an interstitial N2 molecule in amorphous In-Ga-Zn oxide (In:Ga:Zn = 1:1:4) (Fermi level at the conduction band minimum, against N2 gas) was studied in DD-PBE0 (remark: a learned potential made the glass; not checked against measurements; without dispersion), where its standard deviation of the defect formation energy over void-adjacent sites (q = 0) equals 0.30 eV.